Calculated properties

amorphous SiO2 with 4.1 OH per nm², reaction O-H* + MoO2Cl2 → O-MoO2Cl* + HCl at a full inhibitor layer of hexamethyldisilazane (bound by SiMe3(NHSiMe3) + H* → SiC3H9* + SiC3H11N; 2.8 per nm²), less one molecule per cell,, 1.45 nm² cell, gas at 10 Pa
functional: transition-state theory on optB88-vdW//r²SCAN+rVV10
remark: not checked against measurements; one patch of a glass that a learned potential made; the slab has a lower form; with estimated vibrations
Arrhenius parameter E_a for the rate constant from the adsorbed state at 400 °C: 0.68 eV
lg(k/s⁻¹) for the reaction starting from the adsorbed state, 400 °C: 7.2
log10(k_rev/s⁻¹) at 400 °C: 8.8
Arrhenius-form activation energy for release of the gaseous product from the surface at 400 °C: 0.42 eV
log10 of the first-order rate constant for desorption of the gaseous product in s⁻¹ at 400 °C: 11.9
log10 of the reaction probability at 400 °C: -5.3

amorphous Si3N4 with surface densities of 4.3 NH2 and 4.3 NH per nm², reaction N-H* + Ru(EtCp)2 → N-Ru(EtCp)* + EtCpH (Ru(EtCp)2 = bis(ethylcyclopentadienyl)ruthenium) at a full inhibitor layer of acetic acid (bound by AcOH + NH2* → C2H3O2* + NH3; 4.3 per nm²), less one molecule per cell,, 1.16 nm² cell, gas at 10 Pa
functional: transition-state theory on rev-vdW-DF2//r²SCAN+rVV10
remark: not checked against measurements; a spectator ligand has slipped on or left its metal; an unconfirmed saddle; its edge-sharing tetrahedra may be unusually reactive; one patch of a glass that a learned potential made; the slab has a lower form; with estimated vibrations
Arrhenius parameter E_a for the rate constant from the adsorbed state at 250 °C: 2.93 eV
lg(k/s⁻¹) for the reaction starting from the adsorbed state, 250 °C: -15.2
log10(k_rev/s⁻¹) at 250 °C: 6.0
log10 of the reaction probability at 250 °C: -26.8

Ru(0001) (clean surface), reaction Hf(MeCp)2Me(OMe) → C14H19HfO* + H* (by C-H scission; Hf(MeCp)2Me(OMe) = methoxo(methyl)bis(methylcyclopentadienyl)hafnium) at a full inhibitor layer of pyridine (bound by pyridine → pyridine*; 2.5 per nm²), less one molecule per cell,, 1.57 nm² cell, gas at 10 Pa
functional: transition-state theory on r²SCAN+rVV10
remark: not checked against measurements; an unconfirmed saddle; with estimated vibrations
Arrhenius parameter E_a for the rate constant from the adsorbed state at 250 °C: 0.24 eV
log10(ν / s⁻¹) of the reaction out of the adsorbed state at 250 °C: 13.1
lg(k/s⁻¹) for the reaction starting from the adsorbed state, 250 °C: 10.8
log10(k_rev/s⁻¹) at 250 °C: 4.7
log10 of the reaction probability at 250 °C: 0.0